Calculated properties

We ran r²SCAN+rVV10 on Tl2PbGeS4 [Cc] and found that its formation enthalpy is -0.51 eV per atom. When BAsTe3 [R3c] is calculated with r²SCAN+rVV10, the net magnetization is 0.00 μB per atom. We ran r2SCAN on TlBi2O4Br [P4/mmm] and found that its r2SCAN electronic dielectric constant is 5.91. When CrVCl6 [R-3] is calculated with PBE, the largest local moment is 2.77 μB, the volume magnetization μ0M is 0.34 T and the energetic preference for ferromagnetism over the lowest-lying alternative ordering is 18 meV per magnetic atom. When Lu6Co2Ga [Immm] is calculated with r2SCAN, the V/N is 22.1 A^3/atom. We ran r2SCAN on EuCu2 [Imma] and found that its largest local moment is 6.76 μB, its volume magnetization μ0M is 1.45 T, its abs((N_↑ − N_↓)/(N_↑ + N_↓)) at EF is 43 % and its energetic preference for ferromagnetism over the lowest-lying alternative ordering is 8 meV per magnetic atom. We ran r2SCAN on L21 Rh2MnSn and found that its volume magnetization μ0M is 0.96 T, its abs((N_↑ − N_↓)/(N_↑ + N_↓)) at EF is 64 % and its energetic preference for ferromagnetism over the lowest-lying alternative ordering is 20 meV per magnetic atom. Experiment gives it a saturation moment per atom of 0.775 μB (L21, spontaneous magnetisation at 4.2 or 5 K). When Lu3Rh9Sn3Si2 [P-62m] is calculated with r2SCAN, the density ρ is 11.02 g/cc, the energy relative to competing phases is -36 meV/atom, the cohesive energy of the solid is 5.71 eV per atom and the density of states at the Fermi level is 0.19 per eV per atom. We ran r2SCAN on FrGdV2O7 [R3m] (remark: the magnetic order is undecided) and found that its net magnetization is 0.64 μB per atom. When half-Heusler TiNiSi is calculated with PBE, the calculated minimum direct energy gap is 1.31 eV. We ran r2SCAN on K2NaTi3Se8 [R-3m] and found that its formation enthalpy is -1.26 eV per atom. We ran r²SCAN+D4 on Ti2Xe3F14 [P-1] and found that its net magnetization is 0.00 μB per atom. When Rb2CoS2 [Ibam] is calculated with r²SCAN+rVV10, the calculated electronic band gap is 1.55 eV. When Tl3Ag5Te4 [Pm] is calculated with PBE, the formation enthalpy is -0.15 eV per atom. When LiSnF3 [R3m] is calculated with rev-vdW-DF2, the density ρ is 4.51 g/cc and the energy relative to competing phases is 7 meV/atom. We ran r2SCAN on the (0001) surface plane of TiSnO3 [R-3] (against: water) and found that its ionization energy calculated with the slab's functional is 5.09 eV and its electron affinity calculated with the slab's functional is 3.30 eV. When Na3SbS3 [R3c] is calculated with PBE, the V/N is 24.7 A^3/atom. When DyRhTe [F-43m] is calculated with r2SCAN, the density ρ is 9.56 g/cc and the energy relative to competing phases is -54 meV/atom. When Rb2Pd3S4 [Fmmm] is calculated with PBE, the density ρ is 4.38 g/cc, the energy relative to competing phases is -84 meV/atom and the cohesive energy of the solid is 3.52 eV per atom. When Li2NiMnO4 [P2/c] is calculated with r²SCAN+U, the net magnetization is 0.00 μB per atom. When KTiO2 [R-3m] (double counting: following, kelvin: 600) is calculated with PBEsol+DMFT at 600 K, the proportion of states on the magnetic ions at the poorer edge of the DMFT band gap, defined as 0 if the gap is absent or set by a broad band is 0.0 %. We ran r²SCAN+U, with Eu²⁺ and U = 5 eV on EuSi(PO4)2 [C2/m] and found that its r2SCAN+U energy of the lowest unoccupied 4f state is 13.1 eV and its top of the occupied 4f states (r2SCAN+U) is 2.3 eV. We ran r2SCAN on Na(NH3)NH2 [Cc] and found that its calculated electronic band gap is 2.53 eV. When La2CCl2 [P-3m1] is calculated with r²SCAN+rVV10, the density ρ is 4.61 g/cc, the energy relative to competing phases is 158 meV/atom and the cohesive energy of the solid is 5.44 eV per atom.